DFT results

formula; space group; case; functional; remark; electronic DOS in a window of about ±0.2 eV centered on the Fermi energy [states/eV per atom]
AlBPSb; Pm; -1% (001) biaxial strain; PBEsol; doubtful: the k-mesh, or the interpolation on it, may be too coarse; 0.176